Calculations on Mo(NH2)F2 on β-Mo2N(001) with both Mo and N atoms in the terminating layer with rev-vdW-DF2 yield a sum of net atomic Bader charges over the adsorbate of -0.63 e, a ΔΦ upon adsorption (1 adsorbate per 1.08 nm²) of 0.61 eV and an ω_max of the adsorbate (harmonic) of 3410 cm-1.
With rev-vdW-DF2, we obtain for SiH3 on the Si-terminated tetragonal MoSi2(112) surface at an initial Mo coverage of 19.4 atoms/nm² (cell cross-section 1.24 nm^2) (remark: the surface itself rearranges; an adsorbed state may be short-lived) a sum of net atomic Bader charges over the adsorbate of -0.69 e, a change in work function due to adsorption of 0.09 eV and an ω_max of the adsorbate (harmonic) of 1447 cm-1.
Calculations on SiI4 on the 2×1 reconstructed Si(100) surface terminated by one Cl per dimer atom (adsorbed without dissociation, 0.85/nm²) with r2SCAN+rVV10 yield an adsorbate charge state from Bader charge analysis (net charge, electron gain negative) of 0.04 e and an adsorption-induced change in vacuum level, ΔE_vac of 0.03 eV.
With r2SCAN+rVV10, we obtain for SiCl4 adsorbed on hydroxylated hexagonal La2O3(0001), with 10.0 OH per nm² (coverage 0.83 per nm², intact) (remark: one of several forms of this termination; the surface is metastable, as it has a lower form; at best metastable, as a reacted form is lower in r2SCAN+rVV10; a bond of the surface opens) an adsorbate charge state from Bader charge analysis (net charge, electron gain negative) of -0.05 e and an adsorption-induced change in vacuum level, ΔE_vac of 1.24 eV.
Calculations on Mo(CO)6/m-HfO2(-111), hydroxylated (terminal OH: 2.3 nm⁻², bridging OH: 2.3 nm⁻², H2O: 2.3 nm⁻²) (adsorbed without dissociation, 0.76/nm²) with r2SCAN+rVV10 yield an adsorbate charge state from Bader charge analysis (net charge, electron gain negative) of -0.01 e and an adsorption-induced change in vacuum level, ΔE_vac of -0.30 eV.
Calculations on Mo(cyclo[CCHCHCHCHCH]) adsorbed on Si-terminated Mo5Si3(110) with rev-vdW-DF2 yield a sum of net atomic Bader charges over the adsorbate of -0.15 e, a ΔΦ upon adsorption (1 adsorbate per 1.01 nm²) of -0.80 eV and an ω_max of the adsorbate (harmonic) of 3112 cm-1.
With rev-vdW-DF2, we obtain for CH2C(CH)CH2/Ru(0001) a sum of net atomic Bader charges over the adsorbate of -0.62 e, a ΔΦ upon adsorption (1 adsorbate per 1.02 nm²) of -0.56 eV and an ω_max of the adsorbate (harmonic) of 3088 cm-1.
Calculations on OH adsorbed on bare Mo(110) (coverage 0.89 per nm², intact) with r2SCAN+rVV10 yield an adsorbate charge state from Bader charge analysis (net charge, electron gain negative) of -0.66 e, an adsorbate-induced work function change of -0.40 eV and a modulus of the adsorbate's Hirshfeld-projected spin magnetic moment of 0.00 μ_B.